Within r²SCAN+U, KNpF$_{6}$ (P$\bar{3}$1c) is found to have a heat of formation of -3.46 eV/atom.
Within r2SCAN meta-GGA, La$_{2}$PtCu (Pmc2$_{1}$) is found to have a heat of formation of -0.72 eV/atom.
Within r2SCAN meta-GGA, Na$_{3}$EuF$_{7}$ (Cm) is found to have a heat of formation of -3.05 eV/atom.
PuRhHg (Cmcm) was studied in r2SCAN meta-GGA, where its heat of formation equals -0.53 eV/atom.
Sc$_{2}$Zn$_{3}$Ge (Pmm2) was studied in r2SCAN meta-GGA, where its heat of formation equals -0.49 eV/atom.
Within r2SCAN meta-GGA, Na$_{6}$OTe$_{2}$ (P$\bar{3}$m1) is found to have a heat of formation of -1.18 eV/atom.
Ti3SeBr4Cl3 (P3) was studied in r²SCAN+U+rVV10, where its heat of formation equals -1.56 eV/atom.
Within r2SCAN meta-GGA, Zr2PdCu (P4/mmm) is found to have a heat of formation of -0.34 eV/atom.
SrCa$_{2}$PuTe$_{4}$ (P2/m) was studied in r²SCAN+rVV10, where its heat of formation equals -1.80 eV/atom.
Within r2SCAN meta-GGA, Ca$_{2}$Pd$_{3}$Ga (R$\bar{3}$m) is found to have a heat of formation of -0.81 eV/atom.
Within r2SCAN meta-GGA, La$_{6}$Si$_{2}$Bi (Immm) is found to have a heat of formation of -0.67 eV/atom.
KIn$_{5}$Te$_{8}$ (C2/m) was studied in r²SCAN+rVV10, where its heat of formation equals -0.52 eV/atom.
Ca$_{2}$ZnZrS$_{5}$ (Cmc2$_{1}$) was studied in r2SCAN meta-GGA, where its heat of formation equals -1.85 eV/atom.
Within r2SCAN meta-GGA, Ba2PdPuO6 (Fm-3m) is found to have a heat of formation of -2.51 eV/atom.
Within r2SCAN meta-GGA, PbAlAtO$_{6}$ (P312) is found to have a heat of formation of -1.27 eV/atom.
LiBa2NpS6 (C2/m) was studied in r²SCAN+rVV10, where its heat of formation equals -1.69 eV/atom.